With HISS, we obtain for O-deficient site (V_O) with added N close to the a-SiO2/a-InGaZnO4 interface (depth in a-InGaZnO4 = 3.3 Å, relative to interface 1) (remark: one site in one model; includes a wider rearrangement of the stack; not checked against measurements) an E_bind of N (isolated-atom reference, positive = stable against loss of the atom), same charge 0 with and without the atom of 3.59 eV and a binding energy of N relative to a free N atom (positive if bound), Fermi level at the CBM of amorphous InGaZnO4 of 4.85 eV.